{"compound": "KTaO3", "space_group": "Pm-3m", "system": "cubic perovskite structure, in tension along [110], other stresses relaxed", "method": "r2SCAN", "remark": "run without spin, though a magnetic state lies lower at the highest stress; past the first instability in r2SCAN", "energy relative to the unstrained structure at 15% tensile strain [meV atom⁻¹]": 235.2, "energy relative to the unstrained structure at 17.5% tensile strain [meV atom⁻¹]": 312.3, "energy relative to the unstrained structure at 20% tensile strain [meV atom⁻¹]": 397.6, "energy relative to the unstrained structure at 22.5% tensile strain [meV atom⁻¹]": 490.1, "energy relative to the unstrained structure at 25% tensile strain [meV atom⁻¹]": 588.7, "energy relative to the unstrained structure at 27.5% tensile strain [meV atom⁻¹]": 692.5}
{"compound": "slab model of the orthorhombic Pca21 Hf₀.₅Zr₀.₅O₂ (101) surface (free-standing, 8 cation layers)", "system": "unpassivated surfaces, -3% equibiaxial strain, polar direction c, Hf and Zr ordered in alternate layers", "method": "r²SCAN+rVV10", "remark": "not checked against measurements; includes the effect of the field from its faces' net charge; it may have no barrier to the lower form; only metastable", "surface excess energy per unit area, averaged over both sides and referenced to the equally strained crystal [J/m²]": 2.266, "E − E_bulk(monoclinic P21/c, unstrained) [meV per cation]": 730.3, "E − E_min (E_min: lowest energy found for this film) [meV per cation]": 46}